DFT results

At the transition-state theory on ωB97M-V//r2SCAN+rVV10 level, the reaction O-H* + MoO2Cl2 → O-MoO2Cl* + HCl at a full inhibitor layer of (dimethylamino)trimethylsilane (bound by SiMe3(NMe2) + H* → SiC3H9* + C2H7N; 2.7 per nm²), less one molecule per cell, on a-Al2O3 slab with 7.2 surface OH per nm² (cell footprint 1.11 nm², gas pressure set to 10 Pa) (remark: not checked against measurements; one patch of a glass that a learned potential made; the slab has a lower form; with estimated vibrations) shows an Arrhenius activation energy of the surface reaction starting from the adsorbed state at 400 °C of 0.81 eV, a log10[k(400 °C)/s⁻¹] for the adsorbed precursor state reacting of 7.2, a log10(k_rev/s⁻¹) at 400 °C of 9.9 and a log10 of the reactive sticking coefficient at 400 °C of -0.1.

At the transition-state theory on rev-vdW-DF2//r2SCAN+rVV10 level, the reaction O-H* + HfCl4 → O-HfCl3* + HCl at a full inhibitor layer of 3-hexyne (bound by hexyne + H* → C6H11*; 2.5 per nm²) on a-HfO2 slab with 6.7 surface OH per nm² (cell footprint 1.19 nm², gas pressure set to 10 Pa) (remark: not checked against measurements; includes a rearrangement of the surface; one patch of a glass that a learned potential made; with estimated vibrations) shows an Arrhenius activation energy of the surface reaction starting from the adsorbed state at 250 °C of 0.99 eV, a log10[k(250 °C)/s⁻¹] for the adsorbed precursor state reacting of 3.6, a log10(k_rev/s⁻¹) at 250 °C of 10.4 and a log10 of the reactive sticking coefficient at 250 °C of -4.0.

According to transition-state theory on rev-vdW-DF2//r2SCAN+rVV10, the reaction Ru(PhEt)(Et-chd) → Ru(PhEt)* + Et-chd* (Ru(PhEt)(Et-chd) = (1-ethyl-1,4-cyclohexadiene)(ethylbenzene)ruthenium) at a full inhibitor layer of trimethoxy(propyl)silane (bound by Si(nPr)(OMe)3 → SiC6H15O3* + ½ H2; 1.9 per nm²) on pristine Ru(0001) (cell footprint 1.57 nm², gas pressure set to 10 Pa) (remark: not checked against measurements; a higher saddle may lie on the way; from a constrained structure, not a true saddle; the inhibitors move aside, over an unknown barrier; with estimated vibrations) has an Arrhenius activation energy of the surface reaction starting from the adsorbed state at 250 °C of 2.92 eV, a log10[k(250 °C)/s⁻¹] for the adsorbed precursor state reacting of -13.1 and a log₁₀ of the forward reaction rate per surface site (s⁻¹) at 250 °C, back reaction ignored of -22.1.

At the transition-state theory on rev-vdW-DF2//r2SCAN+rVV10 level, the reaction [C7H5O]* + MoCl5 → Cl* + [C7H5O]MoCl4* at a full inhibitor layer of benzaldehyde (bound by benzaldehyde → C7H5O* + ½ H2; 2.0 per nm²) on pristine W(110) (cell footprint 1.48 nm², gas pressure set to 10 Pa) (remark: not checked against measurements; with estimated vibrations) shows an Arrhenius activation energy of the surface reaction starting from the adsorbed state at 400 °C of 1.05 eV, a log10[k(400 °C)/s⁻¹] for the adsorbed precursor state reacting of 5.3, a log10(k_rev/s⁻¹) at 400 °C of 3.8 and a log₁₀ of the forward reaction rate per surface site (s⁻¹) at 400 °C, back reaction ignored of 3.4.

At the transition-state theory on optB88-vdW//r2SCAN+rVV10 level, the reaction O-H* + Ru(dmpd)2 → O-Ru(dmpd)* + Hdmpd (Ru(dmpd)2 = bis(2,4-dimethylpentadienyl)ruthenium) at a full inhibitor layer of bis(dimethylamino)dimethylsilane (bound by SiMe2(NMe2)2 + H* → SiC4H12N* + C2H7N; 2.1 per nm²) on a-SiO2 slab with 4.1 surface OH per nm² (cell footprint 1.45 nm², gas pressure set to 10 Pa) (remark: not checked against measurements; from a constrained structure, not a true saddle; one patch of a glass that a learned potential made; the slab has a lower form; with estimated vibrations) shows an Arrhenius activation energy of the surface reaction starting from the adsorbed state at 250 °C of 1.82 eV, a log10[k(250 °C)/s⁻¹] for the adsorbed precursor state reacting of -4.0, a log10(k_rev/s⁻¹) at 250 °C of 9.5 and a log10 of the reactive sticking coefficient at 250 °C of -12.5.

According to transition-state theory on r2SCAN+rVV10, the reaction N-H* + HfCp(OMe)3 → N-Hf(C5H5)(OMe)2* + MeOH (HfCp(OMe)3 = (cyclopentadienyl)trimethoxohafnium) at a full inhibitor layer of acetic acid (bound by AcOH + NH2* → C2H3O2* + NH3; 4.3 per nm²), less one molecule per cell, on amorphous Si3N4 with 4.3 NH2 and 4.3 NH per nm² (1.16 nm² cell, gas at 10 Pa) (remark: not checked against measurements; its edge-sharing tetrahedra may be unusually reactive; one patch of a glass that a learned potential made; the slab has a lower form; with estimated vibrations) has an Arrhenius activation energy of the surface reaction starting from the adsorbed state at 250 °C of 0.78 eV, a log10 of the prefactor of the reaction from the adsorbed state in s⁻¹ at 250 °C of 7.9, a log10[k(250 °C)/s⁻¹] for the adsorbed precursor state reacting of 0.4, a log10(k_rev/s⁻¹) at 250 °C of 10.9 and a log10 of the reactive sticking coefficient at 250 °C of -9.3.

At the transition-state theory on rev-vdW-DF2//r2SCAN+rVV10 level, the reaction Ru(EtCp)2 → C14H17Ru* + H* (by C-H scission; Ru(EtCp)2 = bis(ethylcyclopentadienyl)ruthenium) at a full inhibitor layer of pyridine (bound by pyridine → C5H4N* + ½ H2; 4.7 per nm²), less one molecule per cell, on pristine Cu(111) (cell footprint 1.48 nm², gas pressure set to 10 Pa) (remark: not checked against measurements; an unconfirmed saddle; with estimated vibrations) shows an Arrhenius activation energy of the surface reaction starting from the adsorbed state at 250 °C of 2.02 eV, a log10[k(250 °C)/s⁻¹] for the adsorbed precursor state reacting of -5.5, a log10(k_rev/s⁻¹) at 250 °C of 8.7 and a log10 of the reactive sticking coefficient at 250 °C of -17.2.

At the transition-state theory on optB88-vdW//r2SCAN+rVV10 level, the reaction O-H* + MoO2Cl2 → O-MoO2Cl* + HCl on TiN(111) with θ(O) = 1 at the next N sites and θ(H) = 1/3 on top of the O (cell footprint 0.93 nm², gas pressure set to 10 Pa) (remark: r2SCAN+rVV10 missed its lab check on sticking probabilities; crowded by its periodic images; the adsorbed molecule is an ion; the path was followed in a higher electronic state) shows an Arrhenius activation energy of the surface reaction starting from the adsorbed state at 250 °C of 0.76 eV and a log10[k(250 °C)/s⁻¹] for the adsorbed precursor state reacting of 5.4.